{"compound": "cubic ReSSe", "space_group": "F-43m", "method": "PET-MAD-S 1.6 (machine-learned potential)", "compression modulus [GPa]": 96}
{"compound": "tetragonal Sc2Ni8ZnAu", "space_group": "P-4m2", "system": "(1,1) superlattice", "method": "r²SCAN", "computed band gap [eV]": 0.00}
{"compound": "monoclinic HfTiN", "space_group": "P2/m", "method": "r2SCAN+SOC", "remark": "doubtful: it includes the strain energy of another functional's geometry", "E_form [eV/atom]": -1.39}
{"compound": "triclinic Ca2LaScCu2Se6", "space_group": "P-1", "system": "(2,2) superlattice", "method": "GGA-PBEsol", "remark": "doubtful", "CBM effective mass [m0]": 0.51}
{"compound": "monoclinic Ta4ReWMnCr", "space_group": "Pm", "system": "(2,2) superlattice", "method": "r²SCAN", "volume [Å³ per atom]": 15.5}
{"compound": "tetragonal Sc2HfTl", "space_group": "P4/mmm", "method": "r²SCAN", "volume [Å³ per atom]": 23.1}
{"compound": "NiO2", "system": "sheet, bilayer, one layer rotated by 180°, O directly above O", "method": "PET-OMAD-S+D3(BJ) (machine-learned potential)", "interlayer binding energy of the bilayer [J/m^2]": 0.326}
{"compound": "Rb4ZnCdPbSn", "space_group": "Cm", "method": "PET-MAD-S 1.6 (machine-learned potential)", "volume [Å³ per atom]": 41.6}
{"compound": "hexagonal MoAs", "space_group": "P-6m2", "method": "r²SCAN", "density of states within about 0.4 eV of the Fermi energy [states/eV per atom]": 0.447}
{"compound": "Y2TaNbO8", "space_group": "I-4", "system": "1 + 1 superlattice", "method": "r²SCAN", "remark": "doubtful", "direction-averaged hole mass mh (harmonic mean) [m0]": 2.095}
{"compound": "Fe3Pt4Ni", "space_group": "I4/mmm", "method": "rVV10", "computed band gap [eV]": 0.00}
{"compound": "tetragonal Fe4MnCoPt4Ni2", "space_group": "P4mm", "system": "(1,1) superlattice", "method": "HSE", "maximum atom-resolved spin moment [Bohr magnetons]": 4.057}
{"compound": "orthorhombic Pd4Ag2AlGa", "space_group": "Pmmm", "system": "(2,2) superlattice", "method": "GGA-PBEsol", "volume [Å³ per atom]": 14.8}
{"compound": "Lu2NAs", "space_group": "R-3m", "method": "r²SCAN", "volume [Å³ per atom]": 17.7}
{"compound": "Cd3MgSe4", "space_group": "R3m", "method": "PET-MAD-S 1.6 (machine-learned potential)", "E_form [eV/atom]": -0.94}
{"compound": "tetragonal Sr2Au3Al4As", "space_group": "P-4m2", "method": "DFT-LDA", "remark": "doubtful: it includes the strain energy of another functional's geometry", "E_form [eV/atom]": -0.68}
{"compound": "fluorite-type PtIn2", "method": "r²SCAN", "E_form [eV/atom]": -0.60}
{"compound": "monoclinic YScC3N6", "space_group": "Cm", "system": "(1,1) superlattice", "method": "mBEEF", "lowest photon energy hν with α ≥ 10 μm⁻¹ [eV]": 3.640, "R(589 nm) [%]": 15.93, "index of refraction at 589 nm": 2.328, "extinction coefficient κ (λ = 589 nm)": 0.000, "index of refraction at 193 nm": 1.911, "extinction coefficient κ (λ = 193 nm)": 1.013}
{"compound": "monoclinic Ir4SiGe", "space_group": "P2_1/c", "system": "(2,2) superlattice", "method": "PET-OMat-S (machine-learned potential)", "volume [Å³ per atom]": 14.2}
{"compound": "A15 Ti3Au", "method": "HSE", "density of states within about 0.4 eV of the Fermi energy [states/eV per atom]": 0.627}
{"compound": "Ga2TeSe", "system": "sheet, bilayer, one layer rotated by 180°, Se directly above Te", "method": "r2SCAN+D3(BJ)", "remark": "doubtful", "CBM depth below vacuum [eV]": 3.63}
{"compound": "trigonal YLuAg2Te4", "space_group": "P-3m1", "system": "(1,1) superlattice", "method": "GGA-PBEsol", "remark": "doubtful: the gap is so narrow that the bands may be inverted", "CBM effective mass [m0]": 0.35}
{"compound": "tetragonal Hf2Ga", "space_group": "I4/mcm", "method": "r²SCAN", "E_form [eV/atom]": -0.47}
{"compound": "tetragonal V2MnAl", "space_group": "P4_2/mmc", "method": "v2-sregTM", "density of states within about 0.4 eV of the Fermi energy [states/eV per atom]": 0.806}